CoB (cobalt monoboride) [Pnma] | r2SCAN meta-GGA | elastic constant C44 228 GPa | elastic constant C55 163 GPa | elastic constant C66 174 GPa
MnRuRhGa [F4̄3m] | r2SCAN meta-GGA | absorption cross section per particle volume (C_abs/V) for a small sphere immersed in water, 400 to 700 nm 11 μm²/μm³ | absorption cross section per particle volume (C_abs/V) for a small sphere immersed in water, 700 to 1350 nm 4.1 μm²/μm³
Al₂CS [I4̄2d] | r2SCAN meta-GGA | Vzz(Al) -6.56 ×10²¹ V/m² | electric field gradient asymmetry η at the aluminum nucleus 0.49 | magnitude of the Al quadrupole coupling constant 23.2 MHz | highest nuclear quadrupole resonance frequency of aluminum 6.69 MHz | Vzz(C) 0.23 ×10²¹ V/m² | electric field gradient asymmetry η at the carbon nucleus 0.00
NbNi4Au [F-43m] | r2SCAN meta-GGA | niobium 4d occupation number per atom 4.4 | Nb 4d-band center vs. EF (occupied states) -3.23 eV | nickel 3d occupation number per atom 8.9 | Ni 3d-band center vs. EF (occupied states) -2.19 eV | gold 5d occupation number per atom 9.6 | Au 5d-band center vs. EF (occupied states) -5.53 eV
NaBa₃RhO₆ [R3̄c] | r2SCAN meta-GGA | rhodium site moment 0.92 μB
KZnPd₂F₈ [P1̄] | r2SCAN meta-GGA | magnetic moment 0.08 μB/atom
Zr2Ni6Zn [P-3m1] | r2SCAN meta-GGA | reflectivity for light of wavelength 450 nm 56 % | reflectivity for light of wavelength 550 nm 63 % | reflectivity for light of wavelength 633 nm 61 % | reflectivity for light of wavelength 650 nm 62 %
Rh₂TaIn [I4/mmm] | r2SCAN meta-GGA | interband contribution to ε2 at 0.5 eV 39 | interband contribution to ε2 at 0.75 eV 27 | interband contribution to ε2 at 1 eV 21 | interband contribution to ε2 at 1.25 eV 21 | interband contribution to ε2 at 1.5 eV 20 | interband contribution to ε2 at 2 eV 20